Calculations on ordered Hf<sub>0.25</sub>Zr<sub>0.75</sub>Se<sub>2</sub> (space group P-3m1, no. 164) with PBE+D3(BJ) yield a ΔE<sub>f</sub> of -1.34 eV/atom.
Calculations on a slab model of the (001) surface of TiSe (≈9 Å thick, Se → S substitution at the outermost Se sites) with DFT (PBE) yield a total magnetic moment per atom of 0.30 μ_B/atom.
With r2SCAN+rVV10, we obtain for the (001) surface of rock-salt PbSe (space group Fm-3m) (9.2 Å film) (remark: doubtful: it includes the strain energy of another functional's geometry) a surface energy σ of 0.40 J m-2.
With DFT (PBE), we obtain for the (010) surface of In4P2AsSb (space group Cm) (10.9 Å film) a mean nearest-neighbour distance of 2.614 Å, a z<sub>max</sub> − z<sub>min</sub> of the slab's atomic positions of 9.753 Å and a shortest interatomic distance of 2.530 Å.
Calculations on an I-on-Te substitution in ordered SnSe<sub>0.5</sub>Te<sub>0.5</sub> (space group R-3m, no. 166) (I doping level: 25%) with DFT (PBE) yield a computed energy of the lowest unoccupied state relative to the highest occupied state of 0.000 eV.
Calculations on a Sn-on-Sb substitution (next to 1 Se and 5 Te) in a sheet of ordered BiSbSe<sub>0.5</sub>Te<sub>2.5</sub> (1 of 4 replaced) with PW91 (remark: doubtful: it includes the strain energy of another functional's geometry) yield an energy of substitution of 0.03 eV.
Calculations on the TiB (001) surface (space group Pnma, no. 62) (d<sub>slab</sub> = 6.8 Å) with revPBE yield a work function Φ of 3.13 eV.
With PBE0@PBE, we obtain for the HfSnO<sub>4</sub> (001) surface (space group P2<sub>1</sub>/c, no. 14) (d<sub>slab</sub> = 8.1 Å) a computed VBM–CBM gap of 4.63 eV.
Calculations on an isolated sheet of ZrSe<sub>3</sub> (space group P2<sub>1</sub>/m, no. 11) (2-layer stack) with LDA+SOC yield an electron affinity of 5.15 eV.
Calculations on the ordered Ta<sub>0.5</sub>Nb<sub>0.5</sub>N (11-20) surface (space group P-6m2, no. 187) (d<sub>slab</sub> = 4.4 Å) with DFT (PBE) yield a N(E) within ~0.2 eV of E<sub>F</sub> of 0.717 states/eV per atom.
Calculations on Ni<sub>2</sub>Cu<sub>5</sub> (space group C2/m, no. 12) with DFT (LDA) (remark: doubtful: it includes the strain energy of another functional's geometry) yield a ΔE<sub>f</sub> of 0.02 eV/atom.
Calculations on a neutral Hf vacancy (next to 1 C and 1 N) in Hf<sub>6</sub>Al<sub>2</sub>CN (space group C2/m, no. 12) (cell size N<sub>atoms</sub> = 30) with DFT (r2SCAN) yield a N(E) within ~0.4 eV of E<sub>F</sub> of 0.533 states/eV per atom.